Calculated properties

Compound; Space group; Theory; Remark; Energy of mixing from As2OS2 and Sb2OS2 in the Cmc21 structure [meV/atom]
SbAs₃O₂S₄; #8; rVV10; doubtful: the cell and its end members may not have kept one structure; 25.57